Compound, Space group, Case, Method, Remark, Result
cadmium mercury zinc telluride CdHg3Zn4Te8, Pmm2, "neutral Te vacancy (V(Te)) (next to 4 Zn), 32-atom supercell, referenced to the pure elements", DFT (PBEsol), -, ΔEf 3.2 eV
AsP3, Cm, "isolated sheet, N = 4 layers", r2SCAN+rVV10, doubtful, ionization energy 5.6 eV
TiIrAl2 intermetallic, I-4m2, -, r2SCAN meta-GGA, -, a-axis length 3.903 angstrom; lattice parameter c 7.709 angstrom; theoretical density 8.316 g/cc; mean nearest-neighbour (NN) spacing 2.743 angstrom; shortest interatomic distance 2.743 angstrom
LaYInGa intermetallic, F-43m, -, optB88-vdW, doubtful: it includes the strain energy of another functional's geometry, ΔEf -0.5 eV per atom